[r²SCAN+rVV10 shifted to the HSE06 gap] C16H18ClN3O [P-1]: refractive index at 589 nm in a direction 44° from the b axis = 1.56, n(589 nm) at 35° from the a axis = 1.92, refractive index (589 nm, 15° from c) = 2.17
[r²SCAN+U shifted to the HSE06 gap] K2UI4Br2 [C2/m]: n(589 nm) at 23° from the a axis = 1.89, refractive index (589 nm, 14° from c) = 1.95, refractive index at 589 nm in a direction 6° from the b axis = 1.95
[r²SCAN shifted to the HSE06 gap] La₆N₃S₄Br [Pnma]: refractive index along the a axis at 589 nm = 2.58, refractive index along the b axis at 589 nm = 2.57, refractive index for 589 nm light polarised parallel to the c-axis = 2.62
[r²SCAN shifted to the HSE06 gap] PbUO₈Se₂ [Pmc2₁]: refractive index along the a axis at 589 nm = 2.05, refractive index along the b axis at 589 nm = 1.91, refractive index for 589 nm light polarised parallel to the c-axis = 2.04
[r²SCAN+rVV10 shifted to the HSE06 gap] C₁₃H₉Cu₂IN₄ [P2₁/m]: refractive index (589 nm, 31° from c) = 1.86, n(589 nm) at 31° from the a axis = 2.28, refractive index along the b axis at 589 nm = 2.51
[r²SCAN shifted to the HSE06 gap] lead phosphate (Pb₃(PO₄)₂) [C2/c]: n(589 nm) at 24° from the a axis = 1.96, refractive index along the b axis at 589 nm = 1.98, refractive index (589 nm, 47° from c) = 1.99; vs experiment: refractive index = 1.9549 (single crystal, at 687 nm, in the basal plane)
[r²SCAN shifted to the HSE06 gap] Ca₄AsPO [I4mm]: n_⊥c (λ = 589 nm) = 2.96, refractive index for 589 nm light polarised parallel to the c-axis = 2.74
[r²SCAN+rVV10 shifted to the HSE06 gap] AuRb₅O₂Se [P4/mmm]: n_⊥c (λ = 589 nm) = 1.80, refractive index for 589 nm light polarised parallel to the c-axis = 1.94
[r²SCAN+rVV10 shifted to the HSE06 gap] SbAsTeSe₂ [R3m]: n_⊥c (λ = 589 nm) = 5.39, refractive index for 589 nm light polarised parallel to the c-axis = 6.58
[r²SCAN shifted to the HSE06 gap] RaSiO₃ [P2₁2₁2₁]: refractive index along the a axis at 589 nm = 1.69, refractive index along the b axis at 589 nm = 1.70, refractive index for 589 nm light polarised parallel to the c-axis = 1.71
[r²SCAN shifted to the HSE06 gap] Na4CdSi2Se6 [C2]: n(589 nm) at 29° from the a axis = 2.33, refractive index (589 nm, 12° from c) = 2.41, refractive index along the b axis at 589 nm = 2.47
[r²SCAN+rVV10 shifted to the HSE06 gap] KGdCdTe3 [Cmcm]: refractive index along the a axis at 589 nm = 2.98, refractive index along the b axis at 589 nm = 2.77, refractive index for 589 nm light polarised parallel to the c-axis = 2.93
[r²SCAN+rVV10 shifted to the HSE06 gap] YGdCs₂Te₄ [P3̄m1]: n_⊥c (λ = 589 nm) = 2.86, refractive index for 589 nm light polarised parallel to the c-axis = 2.64
[r²SCAN shifted to the HSE06 gap] Y₂Ce₅O₁₃ [R3m]: n_⊥c (λ = 589 nm) = 2.40, refractive index for 589 nm light polarised parallel to the c-axis = 2.39
[r²SCAN shifted to the HSE06 gap with spin–orbit coupling] ScBi₂K₃S₆ [C2/m]: refractive index at 589 nm normal to the ab plane = 2.71, refractive index along the a axis at 589 nm = 3.38, refractive index along the b axis at 589 nm = 3.38
[r²SCAN+U shifted to the HSE06 gap] CrPdLiO₄ [Imma]: refractive index along the a axis at 589 nm = 2.49, refractive index along the b axis at 589 nm = 2.68, refractive index for 589 nm light polarised parallel to the c-axis = 2.67
[r²SCAN shifted to the HSE06 gap] Mg₃Ca₄H₁₄ [P6̄2m]: n_⊥c (λ = 589 nm) = 2.03, refractive index for 589 nm light polarised parallel to the c-axis = 1.97
[r²SCAN+rVV10 shifted to the HSE06 gap] C₁₅H₁₃ClN₂S [P1̄]: refractive index (589 nm, 3° from c) = 1.60, refractive index at 589 nm in a direction 33° from the b axis = 1.95, n(589 nm) at 33° from the a axis = 2.23
[r²SCAN shifted to the HSE06 gap] ZrK₂Ge₂O₆ [C2/m]: refractive index along the b axis at 589 nm = 1.87, refractive index (589 nm, 6° from c) = 1.87, refractive index at 589 nm nearly normal to the bc plane = 1.89
[r²SCAN+U shifted to the HSE06 gap] Al₄Ni₁₃Sb₂Si₂O₂₈ [C2/m]: refractive index at 589 nm nearly normal to the ab plane = 1.91, n(589 nm) at 6° from the a axis = 1.94, refractive index along the b axis at 589 nm = 1.94
[r²SCAN+U shifted to the HSE06 gap] SrCoS₂O₈ [R3̄]: n_⊥c (λ = 589 nm) = 1.72, refractive index for 589 nm light polarised parallel to the c-axis = 1.70
[r²SCAN+U shifted to the HSE06 gap] V₂MnAg₂SrO₈ [C2/c]: refractive index along the b axis at 589 nm = 2.21, n(589 nm) at 9° from the a axis = 2.21, refractive index at 589 nm nearly normal to the ab plane = 2.28
[r²SCAN+rVV10 shifted to the HSE06 gap] C15H19NO [P-1]: n(589 nm) at 18° from the a axis = 1.61, refractive index at 589 nm in a direction 16° from the b axis = 1.72, refractive index (589 nm, 17° from c) = 2.14
[r²SCAN shifted to the HSE06 gap] Ag₃SeF [P2₁/c]: refractive index for 589 nm light polarised parallel to the c-axis = 3.14, refractive index along a* (λ = 589 nm) = 3.29, refractive index along the b axis at 589 nm = 3.71